Calculated properties

Formula, System, Method, WF [eV]
WMo2Si6, "(001) film, t_film ≈ 10 Å, surface ∥ parent {100}_tet, Nb replacing the outermost Mo", AM05, 4.43